Simulation summary

According to HSE06, Ni_In in cubic In2O3 (charge 0, spin 1/2, on the In site with 6 O at a mean 2.18 Å, about Ci symmetry, nucleus: In with 6 O at 2.11 to 2.25 Å, 3.79 Å from the atom with the most spin, mean of 2 alike) (remark: the isotropic part lacks core polarization) has an isotropic ¹¹⁵In hyperfine coupling a of 22.0 MHz and an axial ¹¹⁵In hyperfine coupling b (A∥ = a + 2b) of -0.19 MHz.
According to DD-PBE0 on HSE06 geometries, a nearest-neighbor Al_Zn–v_In pair in InGaZnO4 (P2/m) (Ga and Zn ordered in rows, charge -1, spin 1/2, on the In site with 6 O at a mean 2.19 Å, about Cs symmetry, nucleus: In with 6 O at 2.15 to 2.22 Å, 3.83 Å from the atom with the most spin) (remark: the isotropic part lacks core polarization) has an isotropic ¹¹⁵In hyperfine coupling a of -2.26 MHz and an axial ¹¹⁵In hyperfine coupling b (A∥ = a + 2b) of 0.39 MHz.